Simulation summary

- rutile-structured TiO2 with 2 aluminum substituted for titanium and 1 missing oxygen atom per 8 formula units, most stable candidate in the search, -2% biaxially strained (001) layer with Cm symmetry, rutile prototype axes with b ≥ a: DFT-LDA (remark: the same calculation in PBEsol on the r2SCAN+rVV10 structure missed its lab check) ε∞ along a 5.77, clamped-ion permittivity along the b axis 5.77, c-axis electronic dielectric constant 6.57
- anatase-phase TiO2 with 1 Ga substituted for Ti and 1 H inserted interstitially in a cell of 16 formula units, lowest-energy config. found, stress σ = 0, s.g. P1, ideal anatase axes a ≤ b: DFT (PBEsol) (remark: the same calculation in PBEsol on the r2SCAN+rVV10 structure missed its lab check) ε∞ along a 6.64, clamped-ion permittivity along the b axis 6.52, c-axis electronic dielectric constant 6.02
- RP-structured Ca2HfO4, stress-free, space group Pbca, the ideal Ruddlesden-Popper cell's axes a ≤ b: DFT-LDA (remark: the same calculation in PBEsol on the r2SCAN+rVV10 structure missed its lab check) ε∞ along a 4.10, clamped-ion permittivity along the b axis 4.10, c-axis electronic dielectric constant 4.02
- perovskite BaZrO3 with 1 Ba replaced by Ca in a supercell of 8 formula units, stress-free, space group Pm, pseudocubic axes a ≤ b ≤ c: PBEsol on r2SCAN+rVV10 geometries (remark: this method missed its lab check) ε∞ along a 4.88, clamped-ion permittivity along the b axis 4.87, c-axis electronic dielectric constant 4.93
- RP-structured Sr3Ti2O7, (001) film at +3% biaxial strain, space group Cmc21, the ideal Ruddlesden-Popper cell's axes a ≤ b: DFT-LDA (remark: the same calculation in PBEsol on the r2SCAN+rVV10 structure missed its lab check) ε∞ along a 5.18, clamped-ion permittivity along the b axis 5.18, c-axis electronic dielectric constant 5.19
- anatase-type TiO2 with Ti-site co-doping by 1 Ga and 1 Sb per 8 formula units, most stable of the configurations tested, unstressed P-42m structure, axes as in ideal anatase with a ≤ b: PBEsol on r2SCAN+rVV10 geometries (remark: this method missed its lab check) ε∞ along a 6.11, clamped-ion permittivity along the b axis 6.11, c-axis electronic dielectric constant 5.68
- anatase-phase TiO2 with 1 Al substituted for Ti and 1 H inserted interstitially in a cell of 8 formula units, lowest-energy config. found, stress σ = 0, s.g. P1, ideal anatase axes a ≤ b: PBEsol on r2SCAN+rVV10 geometries (remark: this method missed its lab check) ε∞ along a 6.36, clamped-ion permittivity along the b axis 6.20, c-axis electronic dielectric constant 5.68
- rutile-structured TiO2 with 2 gallium substituted for titanium and 1 missing oxygen atom per 8 formula units, most stable structure found, P1 symmetry, (110) film epitaxially constrained to MoO2, axes referred to ideal rutile with a ≤ b: r2SCAN+rVV10 (remark: not checked against measurements; for one orientation of the dopants; from finite fields, so perhaps 2-3% low) ε∞ along a 4.93, clamped-ion permittivity along the b axis 4.92, c-axis electronic dielectric constant 5.77